SrMnSb2 in P4/nmm was studied in r2SCAN+DMFT at 600 K with a fixed double counting (remark: with mostly assumed scattering), where its paramagnetic DMFT electronic thermal conductivity at 600 K equals 30.8 W/(m·K).
Within r²SCAN, orthorhombic Er3Pt in Pnma, #62 is found to have a cell volume per atom of 26 Å3/atom.
orthorhombic O4Pm2SeSi in Pbcm, #57 was studied in r²SCAN, where its G equals 61 GPa and its Young's modulus equals 155 GPa.
Within r²SCAN, Cd6PdO8 in Fm-3m is found to have an enthalpy of formation of -1.1 eV per atom.